Computed values

r2SCAN+rVV10 predicts that R-3m KErTe2(10-14) on I-42d CuInS2(101) has an interfacial work of separation of 0.639 J/m^2, a shortest distance across the interface of 2.61 angstrom and an interface dipole potential of -1.23 eV. HSE06 + spin-orbit coupling gives the InSb0.0625As0.9375–GaSb0.9375As0.0625 heterointerface, (001) orientation, at the in-plane lattice constant of InAs a conduction band step from InSb0.0625As0.9375 to GaSb0.9375As0.0625 of 0.801 eV, a valence band step from GaSb0.9375As0.0625 to InSb0.0625As0.9375 of -0.465 eV, a calculated bandgap of InSb0.0625As0.9375 of 0.212 eV and a calculated bandgap of GaSb0.9375As0.0625 of 0.548 eV. r2SCAN+rVV10 gives 1L HfSe2 on a Cu(111) electrode an unrelaxed work of separation W_sep of 0.899 J/m^2, a height of the monolayer above the substrate surface of 2.42 angstrom, a work function Φ of the contact of 4.95 eV and a vacuum level (VL) shift due to the added sheet of -0.182 eV. r2SCAN+rVV10 gives Pd(111) on zircon-structured ZrSiO4(100) an interfacial spacing d of 1.93 angstrom. r2SCAN+rVV10 with HSE06 band edges predicts that a TiSi2(001) (Cmcm)/cubic Na2Se(111) Schottky contact (remark: this method failed a lab check: a barrier's change between two metals on one substrate) has an n-SBH of 1.47 eV and a p-SBH of 1.48 eV. r2SCAN+rVV10 gives hexagonal WC(11-20) covered by hexagonal Hf5Si3(10-10), coincidence cell 2 an interfacial work of separation of 4.51 J/m^2, a shortest distance across the interface of 2.19 angstrom and a ΔΦ (Hf5Si3 relative to WC) of -1.03 eV. HSE06 predicts that barium tritelluride (P-42_1m) has a calculated band gap of 1.50 eV. r2SCAN+rVV10 predicts that orthorhombic Ba2ZnAs2(010) covered by orthorhombic V2B3(010) (remark: this method failed a lab check: work of separation) has an interfacial work of separation of 1.38 J/m^2. r2SCAN+rVV10 with HSE06 band edges predicts that a hexagonal NbN(10-10)/post-perovskite CaPtO3(011) Schottky contact, coincidence cell 2 (remark: this method failed a lab check: a barrier's change between two metals on one substrate) has an n-SBH of 1.59 eV and a p-SBH of 1.52 eV. r2SCAN+rVV10 predicts that orthorhombic Sb2S3(100) covered by orthorhombic BaB2Se6(001) has an interfacial work of separation of 0.222 J/m^2, a shortest distance across the interface of 3.47 angstrom and an interface dipole potential of -0.0336 eV. r2SCAN+rVV10 with HSE06 band edges gives the orthorhombic GeS(001)/monoclinic TaON(100) heterojunction a valence band step from TaON to GeS of 2.70 eV and a conduction band step from TaON to GeS of 1.31 eV. r2SCAN+rVV10 gives a bilayer with SnSe on top of Bi2Te2Se (remark: unreliable, as it has next to no gap) an interlayer binding energy per unit area of 18.9 meV/Å^2, a vdW gap width of 3.36 angstrom and an interface dipole energy of -0.0636 eV.